| Crystal | Symmetry | System | Method | Remark | Result |
|---|---|---|---|---|---|
| wurtzite AlN with Gd on 16.7% of the cation sites | - | (0001) film at +1% biaxial strain, one quasi-random Al40Gd8N48 cell, lowest unconstrained path found for polarization reversal in 48 formula units | HSE06 on r²SCAN+rVV10 geometries | 4f levels left out | calculated bandgap (at the transition state) 3.98 eV |
| carbon (C) | Fd-3m, no. 227 | aluminum interstitial defect (Al(i)), q = +2, 1 unpaired spin, defect density 1e20 cm⁻³, without phonon-carrier scattering | r²SCAN + T-matrix and Boltzmann transport | this method missed its lab check on dopants that give free carriers; leaves out scattering by the defect's spin or reorientation | phonon heat conductivity at a temperature of 200 K 1170 W/mK; phonon heat conductivity at a temperature of 400 K 421 W/mK; phonon heat conductivity at a temperature of 600 K 342 W/mK |
| gas-phase dissociative electron attachment e⁻ + ZnMeBr → ZnMe + Br⁻ | - | - | B2GP-PLYP-D3(BJ)//ωB97X-D3(BJ) | not checked against measurements | thermodynamic energy threshold E_thr at 0 K 0.85 eV |
| PH⁻ formation through loss of neutral OH in DEA to gaseous PH(OH) | - | - | ωB97M-V//ωB97X-D3(BJ) | not checked against measurements | thermodynamic energy threshold E_thr at 0 K 2.84 eV |
| a-Al2O3 with OH coverage of 7.2 nm⁻² | - | C atom (bonded to 3 H and O) of intact adsorbed SiMe3(OMe), surface coverage 0.90 nm⁻² | PBEsol ΔSCF on r²SCAN+rVV10 geometries | its lab check passed, but had no case like this; one small patch, and a learned potential made the glass; the surface is metastable, as it has a lower form | C 1s XPS binding energy referred to the vacuum level of the surface before adsorption and calibrated to a single measured peak 292.02 eV |
| surface of amorphous InGaZnO4, initially clean, with HBr adsorbed at an areal density of 6.0 nm⁻² | - | removal of one surface atom as ZnBr2(g), periodic surface cell, 1.16 nm² in area | r²SCAN+rVV10 | not checked against measurements; a rebuilt layer, which a real surface needn't reach; an upper bound; one patch of a glass that a learned potential made | E_removal (easiest site found, any ligands from the surface) 2.11 eV |
| InAs | F-43m | Ca on In's site at the intrinsic stacking fault on (111), charge -1, relative to its site in the bulk on the polar fault's lower-energy side | HSE06 on r²SCAN geometries (VASP) | not checked against measurements; uncertain by about 0.005 eV from the potential step across the fault | site energy at 0.4 Å from the fault center toward the cation face (hexagonal stacking) -0.066 eV; E_site (hexagonal stacking, 3.1 Å from the fault midplane toward the anion face) -0.043 eV |
| a Si dangling bond (backed by three Si) near the interface of Al2O3 on Si(001) | - | 0.9 Å into the Si from interface 1, the upper (001) face of Si against Al2O3, total charge 0, reaction: Si• + HF → Si-F + H | r2SCAN meta-GGA | one path at one site in one model; the start was held apart, and is no minimum; the released atom ends up bonded, not free; more than one step, with one saddle converged; the path dips below its start; only H's modes are counted; not checked against measurements | ΔZPE of the forward barrier for H -0.135 eV; zero-point correction to the forward migration or reaction barrier for ²H -0.095 eV; zero-point energy correction to the reverse barrier for hydrogen -0.075 eV; zero-point contribution to the barrier of the back reaction with deuterium -0.053 eV; zero-point energy correction to the reaction energy, with hydrogen -0.060 eV; zero-point energy contribution to ΔE of reaction, with deuterium -0.042 eV |
| In-Ga-Zn oxide (amorphous, 4:1:1 metal atomic ratio) | - | In atom (bonded to 5 O and 1 H; to 6 O without the defect; 2.13 Å from the defect) at an O vacancy holding two H (charge 0; as two H on metals; the missing O was bonded to 2 In, 1 Ga and 1 Zn; nearest metals Ga at 2.0 Å, In at 2.4 Å, Zn at 2.4 Å, In at 2.5 Å and In at 3.2 Å) | LAK on r²SCAN geometries | such values missed their lab check, which had only other elements; a learned potential made the glass | ¹¹⁵In nuclear quadrupole coupling constant (C_Q) 237 MHz |
| 4H-SiC | P63mc | interstitial F next to interstitial O, 4H polytype, charge +1, Cs symmetry, atom: the defect's F, with 1 C and 1 Si as neighbours | r2SCAN meta-GGA | - | on-site force constant along the stiffest axis (all other atoms fixed) 27.2 eV/Å²; on-site force constant along the intermediate principal axis (all other atoms fixed) 17.5 eV/Å²; lowest eigenvalue of the single-atom Hessian (all other atoms frozen) 13.5 eV/Å² |
| the gas-phase ion-pair formation e⁻ + BMe2(SiCl3) → BMe(SiCl3)⁺ + CH3⁻ + e⁻ | - | - | B2GP-PLYP-D3(BJ)//ωB97X-D3(BJ) | not checked against measurements | thermodynamic energy threshold E_thr at 0 K 11.27 eV |
| clean Ru(0001) surface | - | reaction HfCp(OMe)3 → C8H13HfO3* + H* (by C-H scission; HfCp(OMe)3 = (cyclopentadienyl)trimethoxohafnium) at a full inhibitor layer of butanethiol (bound by BuSH → C4H9S* + ½ H2; 5.7 per nm²), 1.57 nm² supercell, gas pressure 10 Pa | transition-state theory on rev-vdW-DF2//r²SCAN+rVV10 | not checked against measurements; from a constrained structure, not a true saddle; the final products' energy is unknown; the inhibitors move aside, over an unknown barrier; with estimated vibrations | log10 of the net rate per site in s⁻¹ at 150 °C, ignoring competing reactions -51.0; log10 of the net rate per site in s⁻¹ at 250 °C, ignoring competing reactions -42.4; log10 of the net rate per site in s⁻¹ at 350 °C, ignoring competing reactions -36.6 |